Calculated properties

Within r2SCAN, Li$_2$Ca$_2$O$_3$ (R$\bar{3}$m) is found to have a depth of the self-trapped hole's level of 1.47 eV and a hole self-trapping energy of 0.43 eV.